Calculated properties

Task: estimate the DFT-PBEsol result for Al10As2Sb3P5 [Pm].
Answer: m_h* (harmonic average over directions) 0.289 m_0 and ΔH_mix relative to Al5AsSb4 (R3m) and Al5AsP4 (R3m) 37.41 meV atom⁻¹